- zircon (ZrSiO4), H–vacancy defect pair (H_i–V_Si), most stable geometry for each charge state: HSE06 (remark: not checked against measurements) lowest of the three principal elastic dipole components, charge -3, Fermi level pinned to the VBM (positive = lattice dilation) 11.3 eV, middle principal elastic dipole moment at charge -3, Fermi level at VBM (sign convention: positive expands the crystal) 12.7 eV, P_max(q = -3, EF = E_VBM), largest eigenvalue of the elastic dipole tensor (positive = expansion) 21.1 eV
- hexagonal lanthanum(III) oxide, Al at the La position (Al_La), spin-polarized, total moment 1 μB at charge state +1 and 0 μB at charge state 0: HSE06 (remark: from an extrapolated curve; such values missed their lab check) E_rel (q = +1, from the q = 0 geometry) 1.00 eV, electron–phonon coupling strength (Huang–Rhys factor) in charge state +1, from the geometry of charge state 0 37
- the aqueous equilibrium [WO3(OH)]⁻ + C2H5NO2 ⇌ [WO2(C2H4NO2)(OH)2]⁻, ligand, in any protonation state: glycinate: ωB97M-V/SMD//B3LYP-D4 with 12 explicit outer waters plus a DLPNO-CCSD(T) correction found without them (remark: not checked against measurements, and ωB97M-V/SMD's mean absolute error on binding constants is 1.8 log units) decimal logarithm of the equilibrium constant K at 25 °C 3.1
- body-centered cubic molybdenum, In-vacancy complex (V_Mo–In_Mo), in the lowest-energy configuration along its migration path: PBEsol (remark: this method missed its lab check) relaxation volume ΔV_rel -2.4 Å³
- CHCC* dissociation into CH* and C2* on Ru(0001): r2SCAN+rVV10//rev-vdW-DF2 (remark: the same calculation in rev-vdW-DF2 missed its lab check) activation barrier relative to the adsorbed reactant 1.02 eV
- phenol adsorbed on bare cubic TaN(100), distorted, coverage 0.65 per nm², intact: r2SCAN+rVV10 (remark: the thin slab distorts; the surface is metastable, as it has a lower form) net charge of the adsorbed species by Bader partitioning -0.99 e, work function change upon adsorption -0.11 eV
- Σ13 (31-40) twin boundary in WC-type WC: PBEsol (remark: not checked against measurements) EGB 3.310 J m-2
- the gas-phase reaction BH2(OEt) → BH(OEt) + H: a collision-limit estimate on CCSD(T)//PBE0-D3(BJ) (remark: not checked against measurements) upper-bound log10 k(p→∞) at 200 °C, with k in s⁻¹ -31.2, upper-bound log10 k(p→∞) at 300 °C, with k in s⁻¹ -22.8, upper-bound log10 k(p→∞) at 400 °C, with k in s⁻¹ -16.8
- Al(CH3CH(CH2)CH3)2(iPr-amd) adsorbed on Al/Co-terminated CoAl(110), iPr-amd: N,N'-diisopropylacetamidinate: rev-vdW-DF2 ΔE_ZPE upon adsorption -0.05 eV, net charge of the adsorbed species by Bader analysis -0.25 e, ΔΦ_ads at an area of 1.6 nm² per adsorbate -1.38 eV, highest harmonic vibrational frequency of the adsorbate 3098 cm^-1
- amorphous InGaZnO4 (cooled at 270 K/ps), O atom (bonded to 3 In and 1 Ga; 3.43 Å from the defect) at interstitial H (charge +1; as a hydroxyl; nearest metals Zn at 2.4 Å, Zn at 2.5 Å, Zn at 2.6 Å, Ga at 2.6 Å and In at 2.6 Å): r2SCAN (remark: not checked against measurements; a learned potential made the glass; without the cell's charged background, about 0.2 eV higher per unit of positive charge; with the core hole its sign may differ) initial-state O 1s core-level shift (CLS) from the mean O binding energy in the defect-free film -0.31 eV, initial-state O 1s core-level binding energy shift relative to the same atom in the defect-free structure -0.01 eV
- HfO2 with the monoclinic P21/c structure, Gd acceptors on 6.25% of the cation sublattice, O-site vacancies (1.56%) providing charge compensation, Hf30Gd2O63 SQS supercell, one configuration, matched to the polar phase's (111) plane at -2% biaxial strain, own lowest-energy orientation: r2SCAN+rVV10 (remark: the monoclinic phase is strongly distorted) average Bader charge per Gd atom 2.21 e, average Bader charge per Hf atom 2.72 e, average Bader charge per O atom -1.37 e
- clean RuAl(110) surface, surface Ru atom (bonded to 6 Al and 4 Ru, and to N of the adsorbate; 0.1 Å above the adsorbate-free surface's top heavy atom) beside reacted NO (split into N (on Al and Ru) and O (on Al and Ru)), surface coverage 1.00 nm⁻²: RPBE ΔSCF on r2SCAN+rVV10 geometries (remark: its lab check passed, but had no case like this; other products may be lower) ΔEB(Ru 3d5/2) relative to the substrate line 0.77 eV